Calculated properties

Calculations on rock-salt YN (Fm-3m) (+0.75% uniaxial strain along [001]) with DFT (PBEsol) yield an energy relative to the unstrained cell of 0.746 meV/atom and a uniaxial stress, positive in tension of 2.275 GPa.